Calculated properties

Within r2SCAN + Landauer transport, the bcc Mo Σ3(110) twist GB with Ag solute (taking the place of molybdenum atoms, 1.19 solute atoms per square nanometre) (remark: this method missed its lab check on pure metals' clean boundaries; may not be converged) is found to have an impurity-induced excess boundary resistance (resistance × area) of 0.089 fΩ m², an area-specific resistance of 0.849 fΩ m², a mean electron reflection probability of 49.6 % and a Landauer conductance divided by cross-sectional area of 0.5836 ×10¹⁵ S/m². gaseous Mn(NH2)(CO)3⁻ (doublet, anion of: amidotricarbonylmanganese) was studied in ωB97X-D3(BJ), where its manganese–nitrogen distance equals 1.882 Å, its shortest central atom–ligand distance d(Mn–C) equals 1.777 Å, its longest center-to-ligand Mn–C distance equals 1.788 Å, its C-Mn-C bond angle (min.) equals 90 °, its ∠(C–Mn–C)_max equals 99 ° and its smallest C–Mn–N bond angle equals 114 °. A C atom (in C4H12NSi; bonded to 3 H and C; one of 2 alike) of the adsorbed product of the step SiH2(NEt2)2 → SiH2(NEt2)* + NEt2* on clean m-HfO₂(1̄11) (coverage 0.76 × 10¹⁴ cm⁻²) was studied in HSE06 ΔSCF on r2SCAN+rVV10 geometries (remark: its lab check passed, but had no case like this; the product may have lower forms), where its C 1s BE (vs. E_vac of the adsorbate-free surface, one-point calibration to experiment) equals 290.24 eV. Within binary-encounter-Bethe (BEB) theory on Hartree-Fock orbitals with an ωB97M-V threshold, gaseous AlH3(AsH3) (name: (arsine)trihydridoaluminium) (remark: this method missed its lab check) is found to have a peak total electron-impact ionisation cross-section of 9.81 Å².